DFT results

| crystal | space group | method | CIE L* | color coordinate a* | CIELAB b* | C* |
|---|---|---|---|---|---|---|
| Nb4InC2Bi | No. 187 | DFT-r2SCAN | 77 | 1 | 1 | 1 |
| Sr2Pd4AgGa3 | P-4m2 | DFT-r2SCAN | 83 | 1 | 13 | 13 |
| Y12Cu6Sn | No. 204 | DFT-r2SCAN | 78 | -1 | 3 | 4 |
| BaPtCuIn5 | No. 44 | DFT-r2SCAN | 85 | 0.00 | 4 | 4 |
| Zr3Zn3Al2 | No. 63 | DFT-r2SCAN | 75 | 2 | 7 | 7 |
| AgTa2O6 | P4/mmm | DFT-r2SCAN | 39 | 5 | -7 | 9 |
| Co2IrAl4 | R-3m | DFT-r2SCAN | 73 | -1 | 5 | 5 |
| ZrVRu2 | No. 225 | DFT-r2SCAN | 82 | 0.00 | -1 | 1 |
| Sc6CBi2 | No. 225 | DFT-r2SCAN | 67 | 3 | -1 | 3 |
| ThAl2 | Fd-3m | DFT-r2SCAN | 86 | -1 | 2 | 3 |
| ScSnO2 | No. 166 | DFT-r2SCAN | 86 | -3 | 9 | 9 |
| BaPdSi2 | No. 59 | DFT-r2SCAN | 71 | 1 | 1 | 1 |